According to PBEsol, Cd2AsH (No. 123) has a density ρ of 6.960 g/cm3, a mean nearest-neighbour distance of 2.359 Å, a unit-cell parameter a of 4.368 Å, a c lattice constant of 3.761 Å and a mean Cd–neighbor distance (2 nearest neighbors) of 2.184 Å.
According to r²SCAN, HfZr2MoC2N2 (No. 6) (2/2 superlattice) has a density ρ of 8.548 g/cm3, a mean nearest-neighbour distance of 2.245 Å, a unit-cell parameter a of 5.534 Å, a b of 3.194 Å, a c lattice constant of 11.19 Å and a conventional unit-cell parameter β of 90.68 degrees.
At the PBE level, K2CdPbPSb (Pm) (1 + 1 superlattice) shows a density ρ of 4.221 g/cm3, a mean nearest-neighbour distance of 2.961 Å, a unit-cell parameter a of 7.954 Å, a b of 4.596 Å, a c lattice constant of 11.85 Å and a conventional unit-cell parameter β of 90.00 degrees.
According to r²SCAN, AuCuSn (I4/mmm) has a density ρ of 11.58 g/cm3, a mean nearest-neighbour distance of 2.687 Å, a unit-cell parameter a of 4.120 Å, a c lattice constant of 12.81 Å and a mean Au–neighbor distance (9 nearest neighbors) of 2.788 Å.
At the PBE level, CsCl-type LiAg shows a density ρ of 5.940 g/cm3, a mean nearest-neighbour distance of 2.752 Å, a unit-cell parameter a of 3.178 Å and a mean Ag–neighbor distance (8 nearest neighbors) of 2.752 Å. Measurements on it find a density of 5.99 g/cm³ (CsCl type) and a = 3.174 Å (cubic).
According to PBE, Ga2SbAs (No. 115) (3/3 superlattice) has a density ρ of 5.211 g/cm3, a mean nearest-neighbour distance of 2.581 Å, a unit-cell parameter a of 4.236 Å, a c lattice constant of 17.91 Å, a mean As–neighbor distance (4 nearest neighbors) of 2.532 Å and a mean Sb–neighbor distance (4 nearest neighbors) of 2.653 Å.
At the PBE+D3(BJ) level, ZrSnS2TeSe (No. 156) (1/1 superlattice) shows a density ρ of 5.373 g/cm3, a mean nearest-neighbour distance of 2.664 Å, a unit-cell parameter a of 3.745 Å, a c lattice constant of 12.23 Å, a mean Se–neighbor distance (3 nearest neighbors) of 2.701 Å and a mean Te–neighbor distance (3 nearest neighbors) of 2.923 Å.
At the PBE+D3(BJ) level, NbWS2Se2 (No. 6) (2/2 superlattice) shows a density ρ of 7.213 g/cm3, a mean nearest-neighbour distance of 2.473 Å, a unit-cell parameter a of 5.701 Å, a b of 3.287 Å, a c lattice constant of 24.56 Å and a conventional unit-cell parameter β of 93.72 degrees.
At the PBEsol level, CuAuAgIn (No. 123) (1/1 superlattice) shows a density ρ of 12.16 g/cm3, a mean nearest-neighbour distance of 2.749 Å, a unit-cell parameter a of 4.207 Å, a c lattice constant of 7.457 Å, a mean Au–neighbor distance (12 nearest neighbors) of 2.937 Å and a mean Cu–neighbor distance (12 nearest neighbors) of 2.797 Å.
At the PBEsol level, Sc2AlGaN4 (P3m1) (3 + 3 superlattice) shows a density ρ of 4.021 g/cm3, a mean nearest-neighbour distance of 1.962 Å, a unit-cell parameter a of 3.342 Å, a c lattice constant of 31.07 Å, a mean Al–neighbor distance (4 nearest neighbors) of 1.961 Å and a mean Ga–neighbor distance (4 nearest neighbors) of 1.990 Å.
At the PBE level, CsSnICl2 (No. 123) shows a density ρ of 3.712 g/cm3, a mean nearest-neighbour distance of 3.119 Å, a unit-cell parameter a of 5.628 Å, a c lattice constant of 6.347 Å and a mean I–neighbor distance (2 nearest neighbors) of 3.174 Å.
According to PBEsol, SrCa (P4/mmm) (1 + 1 superlattice) has a density ρ of 2.292 g/cm3, a mean nearest-neighbour distance of 4.010 Å, a unit-cell parameter a of 4.010 Å, a c lattice constant of 5.755 Å, a mean Ca–neighbor distance (12 nearest neighbors) of 4.030 Å and a mean Sr–neighbor distance (12 nearest neighbors) of 4.030 Å.